DFT results

Q: What does rev-vdW-DF2 on r2SCAN+rVV10 geometries give for the reaction Si-CH3 + HBr → Si-Br + CH4 of one molecule with one Si-CH3 bond in non-crystalline SiCN hydrogenated to 39 at.% H (cell formula Si₃₆N₂₂C₂₈H₅₄) (at one 1.86 Å bond picked as typical, with the attacked Si bonded to 2 N and 2 C, and the leaving C to 3 H and 1 Si at angles of 110°, 110° and 113° to the bond) (remark: not checked against measurements; the glass is a bond-switching model)?
A: The E(pre-reaction complex) − E(empty glass) − E(free molecule) is -0.09 eV.